DFT results

crystal	system	functional	remark	result
amorphous HfO2 on amorphous In2O3	Hf atom (bonded to 6 O at 1.94 to 2.22 Å; 2.4 Å from the defect's centre; 0.7 Å into the amorphous HfO2 from the interface) at an O vacancy (charge +2; 1.3 Å into the amorphous In2O3 from the interface) in a stack	r2SCAN ΔSCF on HSE06 geometries	atoms' shifts narrowly missed their lab check; one small model of the interface; includes a wider rearrangement of the stack; the frozen core made Hf's shifts 21% too large in test molecules	ΔEB(Hf 4f) referenced to the average line position inside the a-HfO₂ layer without the defect -0.22 eV
zircon-type HfSiO₄	P_Si–V_O pair, charge +1, atom: Hf with 7 O at 2.04 to 2.25 Å, 2.2 Å from the defect	HSE06 ΔSCF on r2SCAN geometries	such values missed their lab check, which had only other elements; the frozen core may make Hf's shifts 10 to 20% too large	Hf 4f core-level shift relative to the perfect crystal 0.51 eV
monoclinic HfO₂	In_Hf–S_O pair, charge -1, on the O site with 3 Hf at 2.04 to 2.14 Å, atom: Hf with 6 O at 2.04 to 2.27 Å and 1 S at 2.53 Å, 2.5 Å from the defect	HSE06 ΔSCF on r2SCAN geometries	such values missed their lab check, which had only other elements; the frozen core may make Hf's shifts 10 to 20% too large	Hf 4f core-level shift relative to the perfect crystal -0.34 eV
HfO₂ on Si(001) with a nitrided SiO₂ interfacial layer	Hf atom (bonded to 7 O at 2.01 to 2.71 Å and 1 N at 2.25 Å; at the SiO2/HfO2 interface nearest the channel's upper face) in a stack	PBEsol ΔSCF on HSE06 geometries	atoms' shifts narrowly missed their lab check; one small model of the interface; a final state kept from drawing electrons into an empty level; the frozen core made Hf's shifts 21% too large in test molecules	Hf 4f binding energy shift relative to the average inside the amorphous HfO₂ 0.49 eV; initial-state component of the hafnium 4f chemical shift from the mean peak position inside the amorphous HfO₂ 0.50 eV; Hf 4f binding-energy shift due to final-state effects (reference: average line inside the amorphous HfO₂ film) -0.01 eV